According to TASK, an O vacancy with added N near the interface of amorphous ZrO2 on amorphous Al2O3 (0.1 Å into the amorphous Al2O3 from interface 1) (remark: one site in one model; shallow levels aren't counted; the defect moves or rebonds away from this site; includes a wider rearrangement of the stack; a more oxidized form may be more stable; its depth differs with its charge) has a stable defect charge at EF − EV = 0, with EV that of a-ZrO2 of 5 e and a q at EF = E_CBM of amorphous ZrO2 of -1 e.